CuB₂GeO₆ in R3̄, #148, using the CdB₂GeO₆ cell parameters by r2SCAN → magnetization M 0.10 μ_B/atom
V₃WFe₂ in P4/mmm, #123, using the Ta₃WFe₂ cell parameters by PBEsol (remark: doubtful) → magnetization M 0.28 μ_B/atom
VSTe in R-3m by OFR2 → magnetization M 0.40 μ_B/atom
Mn₂Au₄Ni₃ in C2/m, #12 by r2SCAN → magnetization M 1.10 μ_B/atom